the gas-phase oxidative addition Cu(acac) + SiH2Cl2 → Cu(SiH2Cl)(acac)Cl, acac: acetylacetonate by PW6B95-D3(BJ)//ωB97X-D3(BJ) (remark: the same calculation in ωB97M-V missed its lab check on transition metals' reaction enthalpies; a species has a lower, rearranged form; a species is a high-lying triplet, not what would really form) → reaction enthalpy at 298 K 123.4 kJ/mol
gas-phase formation of Mo(CH$_3$O)$_3$Cl$_2$ and HCl from Mo(CH$_3$O)$_2$Cl$_3$ and CH$_3$OH by protonolysis by PBE0-D3(BJ)//ωB97X-D3(BJ) (remark: the same calculation in ωB97M-V missed its lab check on transition metals' reaction enthalpies) → reaction enthalpy at 298 K 10.4 kJ/mol
the gas-phase ligand exchange NiCl2 + Si(CH3)3(N(CH3)2) → Ni(N(CH3)2)Cl + SiCl(CH3)3 by r2SCAN-D4//ωB97X-D3(BJ) (remark: not checked against measurements) → reaction enthalpy at 298 K -10.4 kJ/mol
gas-phase formation of TaH$_4$F and HF from TaH$_3$F$_2$ and H$_2$ by protonolysis by PW6B95-D3(BJ)//ωB97X-D3(BJ) (remark: the same calculation in ωB97M-V missed its lab check on transition metals' reaction enthalpies) → reaction enthalpy at 298 K 223.0 kJ/mol
vapor-phase ligand metathesis of ZrH$_2$Cl$_2$ with AlH$_3$ giving ZrH$_3$Cl and AlH$_2$Cl by r2SCAN-D4//ωB97X-D3(BJ) (remark: not checked against measurements) → reaction enthalpy at 298 K 58.3 kJ/mol
gas-phase abstraction Sc(MeCp)3 + CH3 → Sc(cyclo[C(CH2)CHCHCHCH])(MeCp)2 + CH4 by r2SCAN-D4//ωB97X-D3(BJ) (remark: the same calculation in ωB97M-V missed its lab check on transition metals' reaction enthalpies) → reaction enthalpy at 298 K -94.9 kJ/mol
gas-phase formation of SnH$_4$ and CH$_4$ from SnH$_3$(CH$_3$) and H$_2$ by protonolysis by PW6B95-D3(BJ)//ωB97X-D3(BJ) → reaction enthalpy at 298 K -37.1 kJ/mol
vapor-phase ligand metathesis of Ti(CH$_3$)Cl$_3$ with Al(C$_2$H$_5$)$_3$ giving Ti(C$_2$H$_5$)(CH$_3$)Cl$_2$ and Al(C$_2$H$_5$)$_2$Cl by PW6B95-D3(BJ)//ωB97X-D3(BJ) (remark: not checked against measurements) → reaction enthalpy at 298 K -8.7 kJ/mol
gas-phase formation of WOBrF$_3$ and HF from WOF$_4$ and HBr by protonolysis by PBE0-D3(BJ)//ωB97X-D3(BJ) (remark: the same calculation in ωB97M-V missed its lab check on transition metals' reaction enthalpies) → reaction enthalpy at 298 K 21.6 kJ/mol
the gas-phase protolysis WOCl4 + HBr → WOBrCl3 + HCl by PBE0-D3(BJ)//ωB97X-D3(BJ) (remark: the same calculation in ωB97M-V missed its lab check on transition metals' reaction enthalpies) → reaction enthalpy at 298 K -1.1 kJ/mol
vapor-phase ligand metathesis of SiHCl$_3$ with SiF$_4$ giving SiHCl$_2$F and SiClF$_3$ by ωB97M-V//ωB97X-D3(BJ) (remark: not checked against measurements) → reaction enthalpy at 298 K 3.6 kJ/mol, Gibbs energy of reaction at 100 °C and 1 bar -4.2 kJ/mol, Gibbs energy of reaction at 200 °C and 1 bar -6.4 kJ/mol, Gibbs energy of reaction at 300 °C and 1 bar -8.5 kJ/mol, Gibbs energy of reaction at 400 °C and 1 bar -10.7 kJ/mol
vapor-phase ligand metathesis of IrH$_3$F$_3$ with BH$_3$ giving IrH$_4$F$_2$ and BH$_2$F by PW6B95-D3(BJ)//ωB97X-D3(BJ) (remark: not checked against measurements; a species has a lower, rearranged form; strong spin-orbit coupling is left out; a species is a high-lying quartet, not what would really form) → reaction enthalpy at 298 K -159.0 kJ/mol
gas-phase protolysis Ti(N(CH3)2)2Cl2 + HI → Ti(N(CH3)2)2ClI + HCl by r2SCAN-D4//ωB97X-D3(BJ) (remark: the same calculation in ωB97M-V missed its lab check on transition metals' reaction enthalpies) → reaction enthalpy at 298 K 9.6 kJ/mol
gas-phase formation of Sc(OH)$_3$ and HCl from Sc(OH)$_2$Cl and H$_2$O by protonolysis by r2SCAN-D4//ωB97X-D3(BJ) (remark: the same calculation in ωB97M-V missed its lab check on transition metals' reaction enthalpies; a structure keeps a stray imaginary mode) → reaction enthalpy at 298 K 50.9 kJ/mol
gas-phase ligand exchange SiH$_2$Cl$_2$ + Si(CH$_3$)$_3$(N(CH$_3$)$_2$) → SiHCl$_2$N(CH$_3$)$_2$ + SiH(CH$_3$)$_3$ by ωB97M-V//ωB97X-D3(BJ) (remark: not checked against measurements) → reaction enthalpy at 298 K -20.1 kJ/mol, Gibbs energy of reaction at 100 °C and 1 bar -21.0 kJ/mol, Gibbs energy of reaction at 200 °C and 1 bar -21.2 kJ/mol, Gibbs energy of reaction at 300 °C and 1 bar -21.4 kJ/mol, Gibbs energy of reaction at 400 °C and 1 bar -21.5 kJ/mol
reaction of MoO$_2$Br$_2$ with Si$_2$Cl$_6$ to form MoO$_2$(SiCl$_3$)Br and SiBrCl$_3$ in the gas phase by ωB97M-V//ωB97X-D3(BJ) (remark: not checked against measurements; a species has a lower, rearranged form) → reaction enthalpy at 298 K 28.9 kJ/mol, Gibbs energy of reaction at 100 °C and 1 bar 23.1 kJ/mol, Gibbs energy of reaction at 200 °C and 1 bar 21.6 kJ/mol, Gibbs energy of reaction at 300 °C and 1 bar 20.1 kJ/mol, Gibbs energy of reaction at 400 °C and 1 bar 18.6 kJ/mol